Computed values

Q: What does HISS give for interstitial H near the interface of amorphous ZrO2 on amorphous Al2O3 (1.7 Å into the amorphous Al2O3 from interface 1, bonded to 1 O at charge +1, bonded to 1 Al at charge -1) (remark: one site in one model; the H stays a proton, with its electrons on the stack's own atoms; the same calculation in HSE06 missed its lab check)?
A: The effective correlation energy U (negative for negative-U behavior), charge state 0 is -1.70 eV.